DFT results

According to r²SCAN, CGeSi6 (Cm) has an average nearest-neighbor distance around Ge (CN = 4) of 2.321 Å and an average nearest-neighbor distance around C (CN = 4) of 2.034 Å.

According to GGA-PBEsol, HfGeSi4N8 (Pm) has an average nearest-neighbor distance around Ge (CN = 4) of 1.879 Å and an average nearest-neighbor distance around Hf (CN = 4) of 1.994 Å.